Calculated properties

B1 hafnium(III) nitride, (0 0 1) slab, d_slab = 6.8 Å; PBE; vacuum work function: 2.32 eV [lab value: HfN (Fm-3m): work function 3.7 eV]
ordered Sn₀.₅Ge₀.₅O₂ (space group P2₁/c), (0 1 0) slab, d_slab = 7.0 Å; PBE; theoretical smallest direct gap: 1.721 eV
β-InSe (space group P63/mmc), sheet, 3 layers; HSE06+D3(BJ)-ATM; VBM depth below vacuum: 5.96 eV
Al1 Cu2 Ga1 O4 (space group P-3m1), (11-20) slab, d_slab = 4.4 Å; PET-OMat-S+D3(BJ) (machine-learned potential); surface energy: 1.54 J/m²
Cu1 Li1 Pd2 (space group Fm-3m), (1 1 0) slab, d_slab = 4.2 Å; PBEsol (remark: doubtful: it includes the strain energy of another functional's geometry); surface energy: 1.38 J/m²
Ti1 W1 (space group Cmmm); PBE; D(E) averaged from about 0.2 eV below to about 0.2 eV above EF: 1.407 states/eV per atom; mean Fermi velocity ⟨vF⟩: 4.013 10⁵ m/s
ε-FeSi (space group P213); r2SCAN; cell volume per atom: 10.7 Å3/atom
Pb5S3Te2 (space group R-3m), (11-20) surface, 4.3 Å film; LDA; conduction band minimum below the vacuum level: 3.65 eV
Al1 C1 Cr1 Nb1 (space group P-6m2); PBEsol; D(E) averaged from about 0.2 eV below to about 0.2 eV above EF: 0.654 states/eV per atom
ordered Si₀.₅Ge₂.₅N₄ (space group I-4); PBEsol; E_f: -0.28 eV per atom
C6 Mo1 Si2 Ti3 (space group C2), (1 0 0) slab, d_slab = 9.7 Å; r2SCAN+D3(BJ) (remark: doubtful: it includes the strain energy of another functional's geometry); surface energy: 1.81 J/m²
ordered W₀.₅Mo₀.₅Se₂, neutral point defect V_W in a sheet, 36-atom simulation cell; r2SCAN (remark: doubtful: the moment doesn't fit the electron count, so bands are partly filled on this k-mesh); total magnetization of the cell: 3.05 μB; largest local magnetic moment (spin contribution): 0.296 μB
Mo1 S1 Se3 W1 (space group P3m1), point defect In_Mo, substituted fraction x = 1/4; PBEsol (remark: doubtful); total magnetization of the cell: 0.000 μB; largest local magnetic moment (spin contribution): 0.000 μB
Ga1 Li1 Mg6 O8 (space group P4/mmm), neutral point defect Ga_Mg (site 3 of 3), pure-element reservoirs, 32-atom supercell; r2SCAN (remark: doubtful: it includes the strain energy of another functional's geometry); defect formation enthalpy ΔHf: 4.49 eV
TiSnS4 (space group P2/m); PBE+D3(BJ); cell volume per atom: 20.4 Å3/atom
aluminium nitride (space group F-43m); PBEsol; K0: 202 GPa [lab value: AlN (wurtzite, P63mc): bulk modulus 202 GPa]
O6 Re1 W1 (space group Fm-3m), point defect Nb_W, substituted fraction x = 1/4; r2SCAN (remark: doubtful); energy of substitution: -1.18 eV
alpha-sodium iridate; PBE; total magnetic moment per atom: 0.17 μB/atom
trigermanium tetranitride (space group I-43d); PBE; theoretical widest DOS gap near the Fermi level EF: 1.509 eV; theoretical HOMO-LUMO energy gap ΔEHL: 1.509 eV
ScTaRu2Si2 (space group Pmn21), (100) surface, 4.0 Å film; PET-OMat-S (machine-learned potential); surface energy: 2.09 J/m²
rutile vanadium(IV) oxide, (1 0 0) slab, d_slab = 6.9 Å; PBE; surface energy: 0.54 J/m²
berndtite (stannic sulfide) (space group P-3m1), freestanding sheet, 4-layer stack; revPBE+D3(BJ); harmonic mean of the directional hole effective masses: 1.201 m₀
ordered Sn₀.₀₆₂₅Si₀.₄₃₇₅Ge₀.₅ (space group P1); r2SCAN; theoretical widest DOS gap near the Fermi level EF: 0.596 eV; theoretical HOMO-LUMO energy gap ΔEHL: 0.596 eV
ScGaO3 (space group R32); PBE (remark: doubtful: it includes the strain energy of another functional's geometry); E_f: -2.61 eV per atom